## GeCSi6 (space group Cmm2)
DFT-r2SCAN results
remark: doubtful: the cell and its end members may not have kept one structure
mixing energy relative to GeSi3 and CSi3 in the Cmme structure: -89.63 meV per atom